DFT results

Q: What does r2SCAN+rVV10 give for CoF3 [R-3c]?
A: The E_f is -2.2 eV/atom.
Experimentally, it has a formation enthalpy of -790 kJ/mol, or -2.05 eV/atom (298 K).

Q: What does HSE06 give for NaLuW2O8 (NaLuW) [I-4, No. 82]?
A: The theoretical minimum direct band gap is 5.26 eV.

Task: estimate the PBE result for MgCN2 (magnesium carbodiimide) [I-42d, No. 122].
Answer: E_f -0.5 eV/atom
In the lab, MgCN2 (R-3m) shows a formation enthalpy of -61 kcal/mol, or -0.661 eV/atom (298 K).

Task: estimate the r2SCAN result for LiTbMg5 [I-4m2, No. 119] (remark: 4f moments left out).
Answer: net spin moment 0.0 μB/atom